First-principles data

1. V3MoB4 in Pmm2, orthorhombic: r2SCAN mean imaginary part of the interband dielectric function from 800 to 2500 nm 34